Formula & Space group & System & Method & Remark & Result \\
\hline
perovskite-phase SrTiO3 with Mg occupying 1 of the Sr sites in 8 formula units & - & stress-free, space group Amm2, pseudocubic axes a ≤ b ≤ c & PBEsol & the same calculation in PBEsol on the r2SCAN+rVV10 structure missed its lab check & optical permittivity along a 6.03; optical permittivity along b 5.67; optical permittivity along c 5.67 \\
IrSi & Pnma & interstitial O, another low site, O next to 2 Si and 1 Ir, 1.39 Å from the nearest ideal Si site & r2SCAN & - & vibrational energy ħω of O in the fixed host (lowest of three modes) 34 meV; vibrational energy ħω of O in the fixed host (middle of three modes) 82 meV; vibrational energy ħω of O in the fixed host (highest of three modes) 98 meV \\
substitutional nitrogen impurity (N_O) in amorphous In-Ga-Zn-O of composition In:Ga:Zn = 2:3:1 & - & where the removed O had bonds to Ga (1.86 Å), Zn (2.05 Å) and In (2.10 and 2.30 Å) & r2SCAN & a learned potential made the glass; not checked against measurements, and a related check on crystals missed; one site in one model & reaction energy of filling the O vacancy (negative if favourable) (from ½N2, charge 0 when empty and -1 when filled, Fermi level at the conduction band minimum) 0.50 eV; reaction energy of filling the O vacancy (negative if favourable) (from ½N2, charge +2 when empty and -1 when filled, Fermi level at the conduction band minimum) 1.59 eV \\
tetragonal copper dialuminide (CuAl2) & #140 & (110) surface, outer planes as cut: Al/Cu2/Al/Al2 at depths of 0.0/0.8/1.6/2.9 Å, axes: 6.0 × 6.0 × 4.9 Å & r2SCAN+rVV10//rev-vdW-DF2 & not checked against measurements & work function 4.46 eV \\
low-density amorphous structure of InGaZnO4 at 5.24 grams per cubic centimetre & - & In atom (bonded to 6 O; 3.86 Å from the defect) at an O vacancy holding one H (charge -1; as H on metal; the missing O was bonded to 2 In and 1 Ga; nearest metals Ga at 1.8 Å, In at 2.2 Å, In at 2.5 Å, Ga at 3.2 Å and In at 3.5 Å) & r2SCAN & not checked against measurements; a learned potential made the glass; metals trap two of the electrons, and in HSE06 such forms are almost never as stable as charge +1; includes a lasting rearrangement of the glass; without the cell's charged background, about 0.2 eV higher per unit of positive charge; with the core hole its sign may differ & initial-state In 1s binding-energy shift (relative to its element's mean in the defect-free film) -0.09 eV; initial-state In 1s binding-energy shift (relative to the same atom without the defect) -0.10 eV \\
P-doped amorphous SiO2 (PSG) with eight Si atoms for every P atom (simulation cell Si32P4O74) & - & reaction P=O + HF → P(F)-OH of one molecule with one P=O bond, one site chosen for a low-lying TS, bond length 1.46 Å, attacked P neighbors: 4 O, double-bond O neighbors: 1 P & r2SCAN+rVV10 & the glass is a bond-switching model & zero-point correction to the energy of the molecule beside the bond before it reacts (relative to the free gas and the empty glass) 0.08 eV; zero-point correction to the reaction energy (from the free gas and the empty glass) 0.13 eV \\
amorphous ZrO2 on amorphous Al2O3 & - & model's 2 O atoms bonded to two Zr in the amorphous ZrO2 in a stack & PBEsol on HSE06 geometries & atoms' shifts narrowly missed their lab check; one small model of the interface & mean initial-state O 1s binding-energy shift (relative to the mean line inside the amorphous ZrO2) -0.27 eV; lowest initial-state O 1s binding-energy shift (relative to the mean line inside the amorphous ZrO2) -0.28 eV; highest initial-state O 1s binding-energy shift (relative to the mean line inside the amorphous ZrO2) -0.26 eV \\
gas-phase reaction of Mo(CO)5 with Si2H6 giving the oxidative-addition product Mo(SiH3)2(CO)5 & - & - & transition-state theory with Eckart tunneling on PW6B95-D3(BJ)//ωB97X-D3(BJ) (ωB97X-V for some structures) & the same calculation in ωB97M-V missed its lab check on rates; overstated, as the saddle lies below the reactants; may be far slower at low pressure & log10 of the rate constant in cm³ molecule⁻¹ s⁻¹ (100 °C, high-pressure limit) -11.6; log10 of the rate constant in cm³ molecule⁻¹ s⁻¹ (200 °C, high-pressure limit) -12.2; log10 of the rate constant in cm³ molecule⁻¹ s⁻¹ (300 °C, high-pressure limit) -12.5; log10 of the rate constant in cm³ molecule⁻¹ s⁻¹ (400 °C, high-pressure limit) -12.7 \\